DFT results

compound	system	functional	length of the shortest titanium–chlorine bond [angstrom]	largest bond length d(Ti–Cl) [angstrom]	length of the shortest bond from titanium to surface iridium [angstrom]	maximum Ti–Ir bond distance to the substrate [angstrom]	vertical offset Δz from the highest non-H atom of the pre-adsorption surface [angstrom]
bare Ir(111)	Ti atom (bonded to 4 Cl, and to 2 Ir of the surface) of intact adsorbed TiCl4, coverage 0.98 per nm²	r²SCAN+rVV10	2.21	2.43	2.37	2.96	2.3